HSE06 predicts that TaWN2 [P-6] (remark: doubtful: it includes the strain energy of another functional's geometry) has a formation energy from the elements of -0.68 eV atom⁻¹.
r2SCAN predicts that Mg2NaAlTe4 [I-42m] has a formation energy from the elements of -0.93 eV atom⁻¹.
r2SCAN predicts that Sn2Ge4Se2Te3S [Cm] has a formation energy from the elements of -0.16 eV atom⁻¹.
rVV10 predicts that Mo4S7Se [Cm] has a formation energy from the elements of -0.92 eV atom⁻¹.
PBEsol gives Ti2MoAl5 [Pmm2] a formation energy from the elements of -0.33 eV atom⁻¹.
r²SCAN+rVV10 gives GeGaAsS [P3m1] (remark: doubtful: it includes the strain energy of another functional's geometry) a formation energy from the elements of -0.41 eV atom⁻¹.
rVV10 gives Sn5SiP6 [Cm] (remark: doubtful: it relaxed to a cell whose proportions differ from the given one's by over 8%) a formation energy from the elements of 0.03 eV atom⁻¹.
optB88-vdW gives NaAcSeTe [R3m] a formation energy from the elements of -1.63 eV atom⁻¹.
PET-MAD-S 1.6 (machine-learned potential) gives MgZn4Te5 [I-4m2] a formation energy from the elements of -0.69 eV atom⁻¹.
rev-vdW-DF2 predicts that BaGa2O4 [C2] (remark: doubtful: it includes the strain energy of another functional's geometry) has a formation energy from the elements of -2.38 eV atom⁻¹.
LDA gives LaBi2O4I [P4/mmm] a formation energy from the elements of -2.27 eV atom⁻¹.
HSE06 gives BeZn5Te6 [P3m1] a formation energy from the elements of -0.57 eV atom⁻¹.
PET-OMat-S+D3(BJ) (machine-learned potential) predicts that InCl2Br [Cm] has a formation energy from the elements of -1.32 eV atom⁻¹.
HSE06 gives AgMn2AlO4 [I-42m] (remark: not the ground state) a formation energy from the elements of -1.91 eV atom⁻¹.
r2SCAN predicts that Sn2Si3C4Ge [R3m] has a formation energy from the elements of 0.43 eV atom⁻¹.
LDA gives Ga3BP4 [P-4m2] a formation energy from the elements of -0.26 eV atom⁻¹.
r2SCAN gives TaMoSi2As2 [P4mm] a formation energy from the elements of -0.41 eV atom⁻¹.
optB88-vdW gives NaLi3Be2S4 [Cm] (remark: doubtful: it includes the strain energy of another functional's geometry) a formation energy from the elements of -1.34 eV atom⁻¹.
r2SCAN gives gallium orthoniobate (GaNbO4) [Cmcm] a formation energy from the elements of -2.43 eV atom⁻¹.
PBEsol gives Al3As2Sb [I-4m2] a formation energy from the elements of -0.30 eV atom⁻¹.
r²SCAN+SOC predicts that TaZr3C2N2 [Cmmm] has a formation energy from the elements of -1.43 eV atom⁻¹.
HSE06 predicts that ZrIr7 [Fm-3m] (remark: doubtful: it includes the strain energy of another functional's geometry) has a formation energy from the elements of -0.40 eV atom⁻¹.
PBEsol gives MgCd3Pd6Si2 [R3m] a formation energy from the elements of -0.55 eV atom⁻¹.
mBEEF gives Na3Sr3P2Sb [P-62m] a formation energy from the elements of -0.93 eV atom⁻¹.
SevenNet-0 (machine-learned potential) gives TiNbV4 [F-43m] a formation energy from the elements of -0.03 eV atom⁻¹.
HSE06 gives Ni6In2N [Fm-3m] a formation energy from the elements of -0.11 eV atom⁻¹.
LDA gives ZrTiAs2 [P-3m1] a formation energy from the elements of -0.95 eV atom⁻¹.
BEEF-vdW predicts that SrCaAuP [F-43m] has a formation energy from the elements of -0.94 eV atom⁻¹.
PET-OMAD-S (machine-learned potential) predicts that YLiS2 [P2/m] has a formation energy from the elements of -1.88 eV atom⁻¹.
mBEEF predicts that MgIn2ZrN4 [I-42m] has a formation energy from the elements of -0.72 eV atom⁻¹.
PBEsol gives NbV2SiC4 [P3m1] a formation energy from the elements of 0.10 eV atom⁻¹.
PET-OMat-S (machine-learned potential) predicts that Ca2IrZnC [P4/mmm] has a formation energy from the elements of -0.29 eV atom⁻¹.